First-principles data

| Crystal | Space group | Method | Remark | Result |
|---|---|---|---|---|
| Ga2AsP(110)–Na interface | - | r2SCAN | - | specific interfacial energy -0.458 J/m2 |
| YAlO3(100) covered by hexagonal NbN(10-10) | - | r²SCAN+rVV10 | this method failed a lab check: work of separation | work of separation 1.28 J/m2 |
| Cmcm Pd3Te2(021) on Immm Li2PdO2(001) | - | r²SCAN+rVV10 | - | minimum atom–atom distance between film and substrate 2.26 Å; interface dipole 1.21 eV |
| BaSe(100)/TaON(11-1) | - | r²SCAN+rVV10 with HSE06 band edges | - | valence band offset of BaSe with respect to TaON 1.38 eV; conduction band offset of BaSe with respect to TaON 0.970 eV |
| Fm-3m InTe(100) on F-43m BeS(100) | - | r²SCAN+rVV10 with HSE06 band edges | this method failed a lab check: a barrier's change between two metals on one substrate | Schottky barrier Φ_n 2.28 eV; Schottky barrier Φ_p 1.79 eV |
| SrPtGa | Pnma | r2SCAN | - | shear modulus of elasticity 16 GPa; E 45 GPa |
| Pt2B(0001)/cubic CdSe(110) stack | - | r²SCAN+rVV10 with HSE06 band edges | this method failed a lab check: a barrier's change between two metals on one substrate | Schottky barrier Φ_n 0.000640 eV; Schottky barrier Φ_p 1.39 eV |
| P42/mnm MoO2(100) on F-43m AgI(110) | - | r²SCAN+rVV10 | this method failed a lab check: work of separation | work of separation 0.142 J/m2 |
| F-43m GaP(111)B on Fm-3m CeO2(111), fit 2 | - | r²SCAN+rVV10 | - | work of separation 0.987 J/m2; minimum atom–atom distance between film and substrate 1.80 Å; interface dipole 0.373 eV |
| CaGeN2(001) covered by Zr5Ge3(10-10) | - | r²SCAN+rVV10 | - | minimum atom–atom distance between film and substrate 2.02 Å; interface dipole 0.391 eV |
| RbLaS2 | R-3m | r²SCAN+rVV10 | - | ΔH_f -2.19 eV atom⁻¹ |
| LaOBr on HgI2 | - | r²SCAN+rVV10 | - | areal binding energy 8.18 meV Å⁻²; vdW gap width 3.61 Å; interface dipole -0.0374 eV |